Simulation summary

Calculations on Au2GaGe2 in Cmc21 with SevenNet-l3i5 (machine-learned potential) yield a shear modulus (Hill average) of 10.86 GPa, a Young's modulus (Hill average) of 30.81 GPa, a Poisson's ratio (Hill average) of 0.419, a longitudinal speed of sound in a polycrystal of 2.876 km/s, a transverse speed of sound in a polycrystal of 1.073 km/s and an elastic Debye temperature of 130.5 K.
Calculations on VP in I41md with optB86b-vdW yield a shear modulus (Hill average) of 115.4 GPa, a Young's modulus (Hill average) of 286.1 GPa, an elastic constant C11 of 316.9 GPa, an elastic constant C12 of 162.1 GPa, an elastic constant C13 of 112.6 GPa and an elastic constant C33 of 260.8 GPa.
With MACE-MPA-0 (machine-learned potential), we obtain for Fe3Zn in Immm a shear modulus (Hill average) of 57.40 GPa, a Young's modulus (Hill average) of 153.6 GPa, an energy relative to the Fm-3m structure of -9.63 meV/atom, a Poisson's ratio (Hill average) of 0.338, a longitudinal speed of sound in a polycrystal of 5.467 km/s and a transverse speed of sound in a polycrystal of 2.702 km/s.
Calculations on CuHgScTe3 in Cm with r2SCAN meta-GGA yield a shear modulus (Hill average) of 10.88 GPa, a Young's modulus (Hill average) of 30.22 GPa, a Poisson's ratio (Hill average) of 0.389, a longitudinal speed of sound in a polycrystal of 3.160 km/s and a transverse speed of sound in a polycrystal of 1.347 km/s.
Calculations on MgCdHg2Te4 in R3m with PET-MAD-S 1.6+D3(BJ) (machine-learned potential) yield a shear modulus (Hill average) of 10.06 GPa, a Young's modulus (Hill average) of 27.84 GPa, an elastic constant C11 of 58.39 GPa, an elastic constant C12 of 33.19 GPa, an elastic constant C13 of 28.57 GPa and an elastic constant C33 of 62.35 GPa.
Calculations on Co2Pd2Ni in I4mm with PET-OMat-S (machine-learned potential) yield a shear modulus (Hill average) of 74.95 GPa, a Young's modulus (Hill average) of 197.3 GPa, an elastic constant C11 of 305.6 GPa, an elastic constant C12 of 91.00 GPa, an elastic constant C13 of 146.9 GPa and an elastic constant C33 of 230.8 GPa.
With Stillinger-Weber (force field), we obtain for ordered Zn0.75Hg0.25Se in Fmm2 (Amm2 ordering) a shear modulus (Hill average) of 25.70 GPa, a Young's modulus (Hill average) of 67.95 GPa, a highest zone-centre vibration of the computed cell of 326.1 cm⁻¹, an energy relative to the Pmm2 order of -1.247 meV/atom, a Poisson's ratio (Hill average) of 0.322 and a longitudinal speed of sound in a polycrystal of 3.985 km/s.
Calculations on Mn2Al in I4/mmm with MACE-MPA-0 (machine-learned potential) yield a shear modulus (Hill average) of 84.86 GPa, a Young's modulus (Hill average) of 214.3 GPa, an elastic constant C11 of 249.5 GPa, an elastic constant C12 of 81.45 GPa, an elastic constant C13 of 126.6 GPa and an elastic constant C33 of 186.9 GPa.